Computed values

tetragonal SrTiO3(001) surface with SrO termination, bare to begin with, plus 0.8 adsorbed HBr per nm², 1.21 nm² slab cell | r2SCAN+rVV10 (remark: from a provisional projection) | mean ICOHP of the intact back bonds to Sr, Ti before the modification (surface O bonded to 1 H of the added atoms) -2.29 eV | mean ICOHP of the intact back bonds to Sr, Ti after the modification (surface O bonded to 1 H of the added atoms) -1.36 eV